rigid-ion Morse (force field) gives SrCu₂O₂ in I4₁/amd (remark: doubtful: it relaxed to a cell whose proportions differ from the given one's by over 8%) a volume of 13.7 Å³/atom. r2SCAN predicts that MnGa2BiO8 in Cmmm (on the lattice of MnGa2SbO8) has a mean distance to the nearest neighbour of 1.892 Å and a mean distance from the Bi site to its 6 nearest neighbours of 2.064 Å.